DFT results

With GGA-PBE, we obtain for MgZr₃Cu₄ (Im3̄m) a compression modulus of 108 GPa. With r²SCAN, we obtain for half-Heusler HfPdSn a compression modulus of 135 GPa. With GGA-PBE, we obtain for AlB2-type LuB₂ a compression modulus of 178 GPa. With r²SCAN, we obtain for Gd2ZnTiO6 (P21/c) a compression modulus of 183 GPa. With r²SCAN, we obtain for Ti2CN (I41/amd) (no spin) a compression modulus of 281 GPa. Calculations on CdSO₄ (Cmcm) with r²SCAN yield a compression modulus of 63 GPa. Calculations on Cs₂HgSnPo₄ (I4̄2m) with r2SCAN+rVV10 yield a compression modulus of 17 GPa. With GGA-PBE, we obtain for ErScIr4Si4 (P4mm) a compression modulus of 186 GPa. With GGA-PBE, we obtain for Ba₂AlTaO₆ (Fm3̄m) a compression modulus of 160 GPa. Calculations on Ni₄SnGe₃ (Pm) with r²SCAN yield a compression modulus of 135 GPa. With GGA-PBE, we obtain for HfGeSe (P4/nmm) a compression modulus of 109 GPa. Calculations on Tc2CoBe3 (P63/mmc) with r²SCAN yield a compression modulus of 246 GPa.